Computed values

| Crystal | Symmetry | System | Method | Remark | Midgap formation energy [eV] | q minimizing the formation energy E_f(q) at E_F = E_g/2 above the VBM [e] |
|---|---|---|---|---|---|---|
| zinc-blende gallium antimonide | F-43m, No. 216 | ruthenium dopant on a gallium site, atoms exchanged with reservoirs of the pure elements | r²SCAN+rVV10 with HSE06 band edges | an unsure finite-size correction; not checked against measurements | 2.05 | 0.00 |